Q: What does r2SCAN+rVV10 give for C10H10Cl2CoN2O2 [C2/c, no. 15]?
A: The mean net atomic charge of N from Bader analysis is -1.37 e, the mean net atomic charge of H from Bader analysis is 0.19 e, the mean net atomic charge of Co from Bader analysis is 1.27 e, the mean net atomic charge of C from Bader analysis is 0.35 e, the mean net atomic charge of O from Bader analysis is -1.24 e and the mean net atomic charge of Cl from Bader analysis is -0.71 e.

Task: estimate the r2SCAN meta-GGA result for K2 Mo1 O8 P1 Yb1 [Ibca, no. 73].
Answer: mean net atomic charge of K from Bader analysis 0.89 e, mean net atomic charge of Yb from Bader analysis 2.26 e, mean net atomic charge of Mo from Bader analysis 2.70 e, mean net atomic charge of P from Bader analysis 3.87 e and mean net atomic charge of O from Bader analysis -1.33 e